First-principles data

We ran PET-OMat-S (machine-learned potential) on a neutral H interstitial in In4As3Sb [Cm] (32-atom cell, from the pure elements) and found that its E_f is 0.76 eV.
When a sheet of MoSSe [Cm] (2 layers) is calculated with vdW-DF (remark: doubtful), the EA is 4.32 eV.
We ran r2SCAN+rVV10 on LaLuZr2O7 [#74] (remark: doubtful: the cell and its end members may not have kept one structure) and found that its energy relative to the composition-weighted average of La2Zr2O7 and Lu2Zr2O7 in their Fd-3m forms is 7.525 meV atom⁻¹.
When a neutral As-on-Ta antisite (next to 2 As and 4 P) in ordered TaAs0.5P0.5 [#44] (36-atom host supercell, chemical potentials taken from the elemental phases) is calculated with r2SCAN+SOC (remark: doubtful: it includes the strain energy of another functional's geometry), the E_f is 4.10 eV.
When Sb2SSeI2 [#11] is calculated with PBE+D3, the formation energy from the elements is -0.49 eV atom⁻¹.
When Ge at a substitutional site in rhombohedral Sb [#166] (doped with 6.25% germanium) is calculated with GGA-PBE (remark: doubtful), the electronic DOS in a window of about ±0.4 eV centered on the Fermi energy is 0.237 states/eV per atom.
When a neutral Bi-on-Te antisite (3-fold site) in GeBi2Te4 [#166] (28-atom host supercell, chemical potentials taken from the elemental phases) is calculated with LDA (remark: doubtful: it includes the strain energy of another functional's geometry), the E_f is 0.70 eV.
We ran PET-OMat-S (machine-learned potential) on a neutral Al vacancy (site 2 of 2) in InGaAlP3 [P3m1] (36-atom cell, from the pure elements) and found that its E_f is 4.76 eV.
When a sheet of MgCl2 [Pmma] (1 layer) is calculated with rev-vdW-DF2, the energy of cleavage is 0.20 J m-2.
When a neutral vacant Na site (site 2 of 2) in ordered NaTa0.5Nb0.5O3 [#5] (30-atom host supercell, chemical potentials taken from the elemental phases) is calculated with PET-OMat-S (machine-learned potential), the E_f is 3.75 eV.
When the (100) surface of In4AlP2As3 [I-4m2] (4.2 Å film) is calculated with r2SCAN+D3(BJ), the EA is 3.55 eV.
When VTaC2 [P4/mmm] is calculated with rSCAN, the electronic DOS in a window of about ±0.4 eV centered on the Fermi energy is 0.506 states/eV per atom.
When HfZr2W3N6 [#174] is calculated with PET-OMat-S (machine-learned potential), the Hill shear modulus is 144.9 GPa, the Hill-averaged Young's modulus is 370.1 GPa, the C11 is 446.6 GPa, the C12 is 215.9 GPa, the C13 is 150.2 GPa and the C33 is 565.4 GPa.
When Cu3NiAl4 [#229] is calculated with MACE-MPA-0 (machine-learned potential), the atomic volume is 12.8 Å³/atom.
When the (10-10) Nb2C surface [#164] (13.5 Å thick film) is calculated with GGA-PBEsol, the electronic DOS in a window of about ±0.2 eV centered on the Fermi energy is 0.644 states/eV per atom.
We ran MACE-MPA-0 (machine-learned potential) on the (10-10) 2H-AlP surface (13.4 Å thick film) and found that its E_surf is 0.78 J m-2.